Q: What does GGA-PBEsol give for L12 TiPd3 (ε_biax = +0.75% in the (111) plane)?
A: The mean Fermi velocity is 2.044 10⁵ m/s, the energy relative to the unstrained cell is 2.085 meV/atom and the mean in-plane stress, positive in tension is 3.019 GPa.